Calculated properties

formula; space group; method; remark; result
ScHf5C6; No. 12; r²SCAN; -; "interband imaginary permittivity ε″ at 0.5 eV 37; interband imaginary permittivity ε″ at 0.75 eV 33; interband imaginary permittivity ε″ at 1 eV 28; interband imaginary permittivity ε″ at 1.25 eV 23; interband imaginary permittivity ε″ at 1.5 eV 16; interband imaginary permittivity ε″ at 2 eV 12"
HfIrPt; No. 63; r²SCAN; -; "electron occupation of the 5d subshell per hafnium atom 2.9; occupied Hf 5d band centre relative to E_F -3.38 eV; electron occupation of the 5d subshell per iridium atom 8.0; occupied Ir 5d band centre relative to E_F -2.79 eV; electron occupation of the 5d subshell per platinum atom 8.8; occupied Pt 5d band centre relative to E_F -4.13 eV"
Zr5Zn4Si4; I4/m; r²SCAN; metallic, and in good metals electrons carry most of the heat; "ratio of bulk to shear moduli (K/G) 1.71; longitudinal wave speed c_L 6.05 km/s; shear sound velocity 3.47 km/s; mean acoustic wave velocity 3.85 km/s; Θ_D 446 K; theoretical minimum κ_L 1.1 W/mK"
HfMn2Si2; No. 139; r²SCAN; -; "modulus of the manganese nuclear quadrupole coupling e²Qq/h 25.9 MHz; highest pure quadrupole resonance frequency of manganese 7.76 MHz; EFG tensor eigenvalue V_zz for Si 0.39 ×10²¹ V/m²; Si quadrupolar asymmetry parameter η_Q 0.00"
Ba4Pd4In; No. 86; r²SCAN; -; "electron occupation of the 5p subshell per indium atom 2.4; occupied In 5p band centre relative to E_F -2.15 eV"
GaSeBr; No. 31; r2SCAN+rVV10; -; "Ga–Br nearest-neighbor distance 2.29 angstrom; Ga–Se nearest-neighbor distance 2.43 angstrom"
La3Pt2Si3; Cmcm; r²SCAN; -; Fermi-level density of states 0.37 per eV per atom
Sc2CoPt; Fm-3m; r²SCAN; -; net magnetic moment μ 0.26 μ_B/atom
Ac3Ga2CrO9; No. 164; r2SCAN+U; -; CBM effective mass 0.99 m_e
Li3Sr2HgSb4; P-4m2; r2SCAN+rVV10; -; average interband ε₂ between 800 and 2500 nm 4.2
MnGa2WO8; Cmmm; r2SCAN+U; -; V/N 10.2 Å³/atom
CuBeAsO4; No. 82; r²SCAN; -; "EFG tensor eigenvalue V_zz for Cu 6.30 ×10²¹ V/m²; Cu quadrupolar asymmetry parameter η_Q 0.00; modulus of the copper nuclear quadrupole coupling e²Qq/h 33.5 MHz; highest pure quadrupole resonance frequency of copper 16.7 MHz; EFG tensor eigenvalue V_zz for Be -0.05 ×10²¹ V/m²; Be quadrupolar asymmetry parameter η_Q 0.00"
Ta2NbRh; No. 40; r²SCAN; -; enthalpy of formation -0.35 eV per atom
Co2AsP; No. 11; r²SCAN; -; "electron occupation of the 3p subshell per phosphorus atom 3.6; occupied P 3p band centre relative to E_F -5.26 eV"
La6GeP2Te3; No. 12; r2SCAN+rVV10; -; "wavelength of the reflectance dip 670 nm; reflectivity at the bottom of the spectral dip 23 %"
Sc6C2NS3; No. 12; r²SCAN; -; Fermi-level density of states 0.18 per eV per atom